| crystal | symmetry | theory | remark | energy relative to the Ama2 structure [meV/atom] |
|---|---|---|---|---|
| CrBrI2 | Amm2 | PBEsol+SOC | not the ground state; doubtful: it includes the strain energy of another functional's geometry | -1.48 |